Calculated properties

| crystal | space group | functional | result |
|---|---|---|---|
| TiZnAs2O6 | Cm | r2SCAN meta-GGA | Fröhlich polaron constant α of conduction electrons 3.80; electron-polaron binding energy E_b 294 meV; conduction-band polaron mass 10 mₑ; average LO phonon energy 72 meV |
| aluminium orthophosphate | I-4 | r2SCAN meta-GGA | Fröhlich polaron constant α of conduction electrons 1.93; electron-polaron binding energy E_b 186 meV; conduction-band polaron mass 0.82 mₑ; Fröhlich electron-phonon coupling parameter for holes 5.92; average LO phonon energy 94 meV |
| Ca2PN3 | Cmce | r2SCAN meta-GGA | Fröhlich polaron constant α of conduction electrons 1.65; electron-polaron binding energy E_b 119 meV; conduction-band polaron mass 0.83 mₑ; Fröhlich electron-phonon coupling parameter for holes 2.45; E_bind of the hole polaron 177 meV; average LO phonon energy 70 meV |
| Bi2(CO3)3 | I213 | r2SCAN meta-GGA | Fröhlich polaron constant α of conduction electrons 8.01; Fröhlich electron-phonon coupling parameter for holes 7.59; average LO phonon energy 41 meV |
| Mg2ZnCrN4 | I-42m | r2SCAN meta-GGA | Fröhlich polaron constant α of conduction electrons 1.16; electron-polaron binding energy E_b 90 meV; conduction-band polaron mass 1.1 mₑ; average LO phonon energy 75 meV |
| Na2SiO3 | Cmc21 | r2SCAN meta-GGA | Fröhlich polaron constant α of conduction electrons 2.43; electron-polaron binding energy E_b 163 meV; conduction-band polaron mass 0.77 mₑ; average LO phonon energy 65 meV |
| Ga2Se2S | Cc | r2SCAN meta-GGA | Fröhlich polaron constant α of conduction electrons 0.653; electron-polaron binding energy E_b 18 meV; conduction-band polaron mass 0.25 mₑ; Fröhlich electron-phonon coupling parameter for holes 1.57; E_bind of the hole polaron 44 meV; hole-polaron mass m_pol 1.7 mₑ |
| SrCaTi2O6 | Pmc21 | r2SCAN meta-GGA | Fröhlich polaron constant α of conduction electrons 2.28; electron-polaron binding energy E_b 197 meV; average LO phonon energy 84 meV |
| Zn3TeS2 | Cc | r2SCAN meta-GGA | Fröhlich polaron constant α of conduction electrons 0.422; electron-polaron binding energy E_b 15 meV; conduction-band polaron mass 0.18 mₑ; Fröhlich electron-phonon coupling parameter for holes 0.860; E_bind of the hole polaron 32 meV; average LO phonon energy 36 meV |
| B3 beryllium monosulfide | - | r2SCAN meta-GGA | Fröhlich polaron constant α of conduction electrons 0.485; electron-polaron binding energy E_b 41 meV; conduction-band polaron mass 0.40 mₑ; Fröhlich electron-phonon coupling parameter for holes 0.684; E_bind of the hole polaron 58 meV; hole-polaron mass m_pol 0.84 mₑ |
| barium yttrium oxide | Pnma | r2SCAN meta-GGA | Fröhlich polaron constant α of conduction electrons 2.40; electron-polaron binding energy E_b 159 meV; conduction-band polaron mass 1.1 mₑ; average LO phonon energy 64 meV |
| cassiterite (tin(IV) oxide) | - | r2SCAN meta-GGA | Fröhlich polaron constant α of conduction electrons 1.01; electron-polaron binding energy E_b 73 meV; conduction-band polaron mass 0.26 mₑ; Fröhlich electron-phonon coupling parameter for holes 2.63; E_bind of the hole polaron 196 meV; hole-polaron mass m_pol 2.6 mₑ |
| Rb2HPO4·2H2O | P2_1/c | r2SCAN meta-GGA | Fröhlich polaron constant α of conduction electrons 4.49; electron-polaron binding energy E_b 186 meV; conduction-band polaron mass 1.5 mₑ; average LO phonon energy 39 meV |
| TiAl4O8 | C2/m | r2SCAN meta-GGA | Fröhlich polaron constant α of conduction electrons 6.37; Fröhlich electron-phonon coupling parameter for holes 7.74; average LO phonon energy 79 meV |
| CuYBaTe2Se | Cmcm | r2SCAN+rVV10 and r2SCAN | Fröhlich polaron constant α of conduction electrons 1.03; electron-polaron binding energy E_b 22 meV; conduction-band polaron mass 0.56 mₑ; Fröhlich electron-phonon coupling parameter for holes 1.04; E_bind of the hole polaron 22 meV; hole-polaron mass m_pol 0.51 mₑ |
| La4Si2O7S3 | I41/amd | r2SCAN meta-GGA | Fröhlich polaron constant α of conduction electrons 6.67; Fröhlich electron-phonon coupling parameter for holes 11.1; average LO phonon energy 44 meV |